| formula | system | theory | remark | mean length of the stretching bonds [Å] |
|---|---|---|---|---|
| hydroxylated α-cristobalite SiO2(101) (single silanols, 4.9 OH/nm²) | band of the Si-O stretch of OH bonded to Si (mixed with the motion of the slab's own bonds; the highest in wavenumber of 3 such; one mode per cell) at the reacting site after the step O-H* + Si(nPr)(OMe)3 → O-Si(OMe)3* + C3H8, 1.6 nm² supercell | rev-vdW-DF2 | the product may have lower forms | 1.620 |